Computed values

We ran HSE on Cs<sub>3</sub>RbPb<sub>4</sub>Br<sub>12</sub> (Im-3m) (remark: doubtful: the cell and its end members may not have kept one structure) and found that its energy of mixing from CsPbBr3 and RbPbBr3 in the Pm-3m structure is -0.026 meV/atom.